BLYP predicts that PdBe₅ (F4̄3m) has a DOS within ~0.2 eV of EF of 0.164 states/eV per atom.